Calculated properties

the gas-phase protolysis BBr3 + CH3CH2OH → BBr2OCH2CH3 + HBr / ωB97X-D3(BJ) / r_B–O (new bond in product 1) 1.33 Å / BO_Mayer(B–O) of the new bond in product 1 1.54 / Hirshfeld atomic charge of boron in product 1 0.17 e / new H–Br bond length in the second product 1.42 Å / MBO(H–Br) for the new bond in the second product 0.99
a shorted capacitor of polar (Pca21) Hf0.5Zr0.5O2 (001) on Ti-ended TiN(111) and under Pd(111), 8 cation planes thick, ordered alloy, rock-salt TiN and fcc Pd strained to fit the film, abrupt single-domain model, polarization counted from cubic fluorite, polarized toward the top interface, planes counted from the interface that the polarization points away from / r2SCAN+rVV10 (remark: not checked against measurements; the top electrode is strained by up to 5.4%) / plane-resolved DOS at E = E$_F$ in cation plane no. 7 0.0097 per eV per cation / plane-resolved DOS at E = E$_F$ in cation plane no. 8 0.042 per eV per cation
gas-phase dissociative ionization e⁻ + LaEt2(NH2) → LaEt2⁺ + NH2 + 2 e⁻ / CCSD(T)//ωB97X-D3(BJ) (remark: not checked against measurements) / thermodynamic threshold energy at 0 K 8.72 eV
zinc- and hafnium-codoped wurtzite Al$_{0.67}$Sc$_{0.33}$N, with 2.08% and 2.08% of cation sites occupied, respectively, stress-free, one Al$_{30}$Sc$_{16}$HfZnN$_{48}$ SQS, homogeneous ferroelectric reversal along the path through the layered-hexagonal nonpolar reference / r2SCAN+rVV10 / average anion displacement during polarization switching, measured against the cations 1.030 Å / path-averaged Z* per anion -3.03 e
self-trapped holes (a peroxide at charge +2) in amorphous InGaZnO4 (cooled at 3 K/ps), charge +2, as a peroxide ion, with O bonded to Ga at 1.93 Å, Ga at 1.98 Å, Zn at 2.48 Å, and O bonded to Zn at 1.97 Å, Zn at 2.07 Å / r2SCAN (remark: a learned potential made the glass) / O–O bond length 1.490 Å / harmonic frequency of the defect's highest localized mode with the host clamped 854 cm-1 / mean Bader charge on those oxygen atoms -0.71 e
MoOF$_4$* → MoF$_4$* + O* on Mo(110) precovered with 10.7 CO/nm², 1.12 nm² surface supercell / r2SCAN+rVV10//rev-vdW-DF2 (remark: the same calculation in rev-vdW-DF2 missed its lab check on clean surfaces' barriers; a ligand has nearly left the adsorbed molecule; the barrier may be far too high, as the path may not begin at the reactant's lowest pose; the saddle has no imaginary mode on a rigid slab) / forward barrier E$_a$,fwd, referenced to the adsorbed reactant 0.62 eV
cubic AlIr (space group Pm$\bar{3}$m, no. 221), substitutional Rh impurity at the Ir site (Rh$_\text{Ir}$) / PBEsol on r2SCAN geometries (remark: not checked against measurements) / heat of solution of rhodium (references: bulk Rh and bulk Ir) -0.34 eV
NaCl (space group Fm-3m), in tension along [110], other stresses relaxed / r2SCAN (remark: past the first instability in r2SCAN) / separation of the sodium–chlorine neighbours most extended by the load at 22.5% applied tensile strain 3.078 Å / separation of the sodium–chlorine neighbours most extended by the load at 25% applied tensile strain 3.117 Å / separation of the sodium–chlorine neighbours most extended by the load at 25.6% applied tensile strain 3.128 Å / separation of the sodium–chlorine neighbours most extended by the load at 26.2% applied tensile strain 3.138 Å / separation of the sodium–chlorine neighbours most extended by the load at 27.5% applied tensile strain 3.159 Å / separation of the sodium–chlorine neighbours most extended by the load at 28.1% applied tensile strain 3.169 Å